Within one-shot HSE06 on r2SCAN+rVV10 orbitals and geometries, an m-HfO2 (001) slab in vacuum (P21/c, 8 cation layers) (with 2 H2O taken up on each face per 26 Å² cell) (remark: not checked against measurements; sensitive to the arrangement of H) is found to have an ionisation potential shift relative to the clean slab (measured from the bulk valence band maximum, averaged over the two faces) of -1.46 eV.
Within one-shot HSE06 on r2SCAN+rVV10 orbitals and geometries, a vacuum-separated Hf0.5Zr0.5O2 (101) slab containing 8 cation planes and constructed from the non-centrosymmetric orthorhombic structure (space group Pca2_1) (polar axis c, Hf and Zr in alternate planes, with 1 × (Cl⁻ added on the positive face and H⁺ added on the negative face) per 37 Å² cell) (remark: not checked against measurements; sensitive to the arrangement of H) is found to have an ionisation potential shift relative to the clean slab (measured from the bulk valence band maximum, averaged over the two faces) of 0.10 eV.
Within one-shot HSE06 on r2SCAN+rVV10 orbitals and geometries, a vacuum-separated ZrO2 (100) slab containing 6 cation planes and constructed from the non-centrosymmetric orthorhombic structure (space group Pca2_1) (polar axis c, with 1 NH3 taken up on each face per 26 Å² cell) (remark: not checked against measurements; sensitive to the arrangement of H) is found to have an ionisation potential shift relative to the clean slab (measured from the bulk valence band maximum, averaged over the two faces) of -1.09 eV.
Within one-shot HSE06 on r2SCAN+rVV10 orbitals and geometries, a free-standing (001) film of 6 cation layers cut from brookite (Pbca) TiO2 (indexed on a 9.2 × 5.4 × 5.1 Å cell, with 2 NH3 taken up on each face per 50 Å² cell) (remark: not checked against measurements; sensitive to the arrangement of H) is found to have an ionisation potential shift relative to the clean slab (measured from the bulk valence band maximum, averaged over the two faces) of -1.31 eV.